Calculated properties

Q: What does DFT-r2SCAN give for Au$_{3}$V$_{2}$ in P4/nmm (remark: doubtful)?
A: The cell volume per atom is 16.2 A^3/atom.

Q: What does SG4 give for Si$_{4}$TiZr$_{5}$ in P4/m?
A: The cell volume per atom is 17.8 A^3/atom.

Task: estimate the DFT-PBEsol result for CoNi$_{2}$V$_{3}$ in P4/mmm.
Answer: cell volume per atom 11.4 A^3/atom

Task: estimate the DFT-PBEsol result for BaPb$_{6}$Pd$_{2}$Sr in Amm2.
Answer: cell volume per atom 28.8 A^3/atom

Task: estimate the DFT-PBEsol result for BiMgO$_{3}$ in R$\bar{3}$.
Answer: cell volume per atom 13.5 A^3/atom

Q: What does PET-OMAD-S (machine-learned potential) give for Ag3Cu7 in P4/mmm?
A: The cell volume per atom is 12.9 A^3/atom.

Q: What does DFT-r2SCAN give for InLaMgSr in P4mm?
A: The cell volume per atom is 33.2 A^3/atom.

Task: estimate the DFT-PBEsol result for Sn4Hg2Se3Te3 in Pm.
Answer: cell volume per atom 30.1 A^3/atom